Computed values

1. Nb2Ni2GeSi in Pmc21, (010) surface, 14.2 Å film: r²SCAN+rVV10 density of states within about 0.2 eV of the Fermi level 0.742 states/eV per atom
2. As5 Sc6 Se1(010) in #12, 5.7-Å-thick slab: r²SCAN density of states within about 0.2 eV of the Fermi level 0.461 states/eV per atom
3. Pt3 Ru1 Y4(110) in #123, 12.1-Å-thick slab: optPBE-vdW density of states within about 0.2 eV of the Fermi level 0.627 states/eV per atom
4. PtB, (11-20) film, about 9 Å thick: HSE06 density of states within about 0.2 eV of the Fermi level 0.166 states/eV per atom
5. In5 Ni2 Zr1 in #139: HSE06 density of states within about 0.2 eV of the Fermi level 0.291 states/eV per atom
6. ordered Ba0.5Ca0.5Au in #225: HSEsol density of states within about 0.2 eV of the Fermi level 0.526 states/eV per atom, mean Fermi velocity 6.756 10⁵ m/s
7. ordered Ta0.5Nb0.5Co(010) in #11, 3.9-Å-thick slab: r²SCAN density of states within about 0.2 eV of the Fermi level 1.049 states/eV per atom
8. Cr1 P2, (100)-cut slab, approximately 7 Å thick, with W on the outermost Cr sites: MS0 density of states within about 0.2 eV of the Fermi level 0.510 states/eV per atom
9. Ba1 Ga1 Ir2 Sn1(100) in #129, 4.4-Å-thick slab: HSE06 (remark: doubtful) density of states within about 0.2 eV of the Fermi level 0.321 states/eV per atom
10. Ag8 Y1(100) in #139, 8.8-Å-thick slab: r²SCAN+SOC (remark: doubtful) density of states within about 0.2 eV of the Fermi level 0.477 states/eV per atom
11. Si2 U1(100) in #141, 5.8-Å-thick slab: BEEF-vdW density of states within about 0.2 eV of the Fermi level 2.709 states/eV per atom
12. Ga1 Ge1 Mg4 Pt2, (11-20)-cut slab, about 11 Å thick, orientation given in the ordered crystal's axes, with mercury in place of the outermost magnesium: r²SCAN (remark: doubtful) density of states within about 0.2 eV of the Fermi level 0.297 states/eV per atom
13. AgSbSe3 in C2/m, (100) surface, 20.4 Å film: HSE12s density of states within about 0.2 eV of the Fermi level 0.451 states/eV per atom
14. Zr2Ni3Sn2 in R3m, (11-20) surface, 6.5 Å film: HSE06 density of states within about 0.2 eV of the Fermi level 0.559 states/eV per atom
15. MgHf2In3 in P4/mmm, (110) surface, 4.4 Å film: r²SCAN density of states within about 0.2 eV of the Fermi level 0.975 states/eV per atom
16. Hf2 In3 Ti4 in #12: vdW-DF-cx density of states within about 0.2 eV of the Fermi level 0.923 states/eV per atom
17. Zr2CuZn6 in P-3m1: r²SCAN+SOC density of states within about 0.2 eV of the Fermi level 0.532 states/eV per atom
18. Al1 Zr4 in #87: r²SCAN-L density of states within about 0.2 eV of the Fermi level 1.258 states/eV per atom
19. Cu1 Pt2 Si2 Sr1, (10-10)-cut slab, about 11 Å thick, orientation given in the ordered crystal's axes, with palladium in place of the outermost platinum: r²SCAN (remark: doubtful) density of states within about 0.2 eV of the Fermi level 0.334 states/eV per atom
20. Au1 La2 Si2 Zn1 in #187: r²SCAN density of states within about 0.2 eV of the Fermi level 0.750 states/eV per atom
21. C2 Ga2 Nb3 V1(11-20) in #156, 7.7-Å-thick slab: r²SCAN+D3(BJ) density of states within about 0.2 eV of the Fermi level 0.659 states/eV per atom
22. Ru5 Y1 Zr4(101) in #123, 9.6-Å-thick slab: HSE06 density of states within about 0.2 eV of the Fermi level 0.290 states/eV per atom
23. O2 Zr3, (10-11)-cut slab, approximately 12 Å thick, with Sn on the outermost Zr sites: r²SCAN density of states within about 0.2 eV of the Fermi level 0.269 states/eV per atom
24. In(10-11) in #176, 8.2-Å-thick slab: BEEF-vdW density of states within about 0.2 eV of the Fermi level 0.421 states/eV per atom